Computed values

Formula & Space group & Theory & Electron effective mass [m_e] \\
\hline
ordered Cs$_{0.5}$Li$_{0.5}$DyS$_2$ & Cmcm, #63 & r²SCAN+rVV10 & 0.55 \\
BaW$_2$O$_6$ & C2/m, #12 & r²SCAN+U & 5.40 \\